Calculated properties

crystal & space group & functional & cell volume per atom [A^3/atom] \\
\hline
BeSn(BO₃)₂ & R-3 & r2SCAN meta-GGA & 8.5 \\
Rh2Ga & Pnma & DFT (PBE) & 14.1 \\